DyAgTe2 (space group P-421m) | DFT-r2SCAN | shear elastic modulus 23 GPa | Young's modulus 58 GPa
Ti2GeSi3(113) (space group Pmmn) | DFT-r2SCAN | workfunction 4.47 eV
MoZrO5 (space group C2/c), F_i | r²SCAN, against HSE06's band edges | donor ionisation energy (EC − ED) 2.90 eV | trap depth of the deepest defect level, relative to the nearest band edge 0.83 eV | acceptor charge transition level referenced to the VBM 0.83 eV
MgC20N2F28 (space group P-1), Cu on Mg's site | r²SCAN+rVV10, against HSE06's band edges | donor ionisation energy (EC − ED) 5.06 eV | acceptor charge transition level referenced to the VBM 2.27 eV | trap depth of the deepest defect level, relative to the nearest band edge 2.27 eV | photon energy ħω_max at the maximum of the defect emission band 2.48 eV | classical energy barrier to non-radiative capture at the defect 5.06 eV